Calculated properties

Formula, Space group, Theory, Result
orthorhombic TcMoHf, "Imma, orthorhombic", r²SCAN, calculated band gap 0.0 eV
orthorhombic NiW2B2, "Immm, orthorhombic", r²SCAN, energy of formation -0.5 eV/atom